Compound; Case; Method; Remark; Result
bare (110) surface of RuAl; ordered monolayer of the carboxylic acid C12H25NO2 (R-COOH → RCOO* + ½ H2, R = 11-aminoundecyl), grafting density 5.32 molecules/nm², 2 per simulation cell; BEEF-vdW on rev-vdW-DF2 geometries; "not checked against measurements; r2SCAN+rVV10's magnetism here may be an artefact"; "per-molecule reaction energy ΔEr (from the uncoated surface and gaseous reactant, ΔEr < 0 favorable) -1.77 eV; work function of the bare surface 4.91 eV"
bare tetragonal SrTiO3(001), SrO-ended; ordered monolayer of the thiol C10H5F17S (R-SH → RS* + H*, R = 1H,1H,2H,2H-perfluorodecyl, H* on a surface anion), grafting density 3.3 molecules/nm², 1 per simulation cell; r2SCAN+rVV10 on rev-vdW-DF2 geometries; not checked against measurements; per-molecule reaction energy ΔEr (from the uncoated surface and gaseous reactant, ΔEr < 0 favorable) -2.17 eV
Ru(0001) (clean surface); ordered monolayer of the phosphonic acid C7H9O3P (R-PO(OH)2 → RPO3H* + ½ H2, R = benzyl), grafting density 4.54 molecules/nm², 2 per simulation cell; optB88-vdW on rev-vdW-DF2 geometries; not checked against measurements; per-molecule reaction energy ΔEr (from the uncoated surface and gaseous reactant, ΔEr < 0 favorable) -2.48 eV
bare rutile TiO2(110); ordered monolayer of the thiol C6H6S (R-SH → RS* + H*, R = phenyl, H* on a surface anion), 3.49 molecules per nm², 2 per cell; BEEF-vdW on rev-vdW-DF2 geometries; "not checked against measurements; sensitive to the slab's thickness; protons moved, so the layer isn't quite the equation's product"; per-molecule reaction energy ΔEr (from the uncoated surface and gaseous reactant, ΔEr < 0 favorable) -0.60 eV
bare Al(111); ordered monolayer of the carboxylic acid C13H10O2 (R-COOH → RCOO* + ½ H2, R = biphenyl-4-yl), 4.15 molecules per nm², 2 per cell; BEEF-vdW on rev-vdW-DF2 geometries; "not checked against measurements; a thicker slab binds a little more weakly"; per-molecule reaction energy ΔEr (from the uncoated surface and gaseous reactant, ΔEr < 0 favorable) -2.19 eV
Rh(111) (clean surface); ordered monolayer of the amine C10H6F17N (R-NH2 → RNH2*, R = 1H,1H,2H,2H-perfluorodecyl), grafting density 3.22 molecules/nm², 2 per simulation cell; rev-vdW-DF2; not checked against measurements; "per-molecule reaction energy ΔEr (from the uncoated surface and gaseous reactant, ΔEr < 0 favorable) -1.80 eV; area-normalised energy of reaction between the uncoated substrate and the vapour (negative when exothermic) -5.8 eV/nm²; work function of the bare surface 5.45 eV"
bare (110) surface of RuO2; ordered monolayer of the sulfonic acid C4H10O3S (R-SO3H → RSO3* + H*, R = butyl, H* on a surface anion), grafting density 5.1 molecules/nm², 2 per simulation cell; BEEF-vdW on rev-vdW-DF2 geometries; "not checked against measurements; r2SCAN+rVV10's magnetism here may be an artefact; not every molecule is bonded to the surface; without spin, though the layer may be magnetic"; per-molecule reaction energy ΔEr (from the uncoated surface and gaseous reactant, ΔEr < 0 favorable) -1.60 eV
bare Ag(111); ordered monolayer of the alcohol C12H26O (R-OH → RO* + ½ H2, R = dodecyl), 4.63 molecules per nm², 1 per cell; rev-vdW-DF2; not checked against measurements; "per-molecule reaction energy ΔEr (from the uncoated surface and gaseous reactant, ΔEr < 0 favorable) -0.70 eV; area-normalised energy of reaction between the uncoated substrate and the vapour (negative when exothermic) -3.3 eV/nm²; work function of the bare surface 4.77 eV"